Formula  Case  Method  Remark  Distance from Ta to P (the 4 nearest P) [Å]  Stretching force constant between Ta and P (the 4 nearest P) [eV/Å²]
GaP  substitutional tantalum on the gallium site (Ta_{Ga}), neutral, 2 unpaired electrons  GGA-PBEsol  from a small supercell, whose images affect the defect strongly  2.40  10.5